DFT results

compound, system, functional, remark, initial-state ΔBE(O 1s) vs. the O mean in the defect-free film [eV], initial-state ΔBE(O 1s) vs. the same atom without the defect [eV]
amorphous InGaZnO4 of low density (4.75 g/cm³), "O atom (bonded to 2 In and 1 Zn; 3.71 Å from the defect) at interstitial H (charge -1; as a hydroxyl; nearest metals Ga at 2.3 Å, In at 2.6 Å, Zn at 3.0 Å, Ga at 3.1 Å and In at 3.1 Å)", r2SCAN meta-GGA, "not checked against measurements; a learned potential made the glass; metals trap two of the electrons, and in HSE06 such forms are almost never as stable as charge +1; without the cell's charged background, about 0.2 eV higher per unit of positive charge; with the core hole its sign may differ", -0.53, -0.15